Calculated properties

Ga5Al3Sb4As4 [Amm2] | TPSS (remark: doubtful: it includes the strain energy of another functional's geometry) | energy of mixing ΔE_mix (reference states: Ga5Al3Sb8 and Ga5Al3As8, both in space group Amm2) 33.70 meV per atom
Ga5Al3Sb2As6 [Amm2] | TM (remark: doubtful: it includes the strain energy of another functional's geometry) | energy of mixing ΔE_mix (reference states: Ga5Al3Sb8 and Ga5Al3As8, both in space group Amm2) 14.76 meV per atom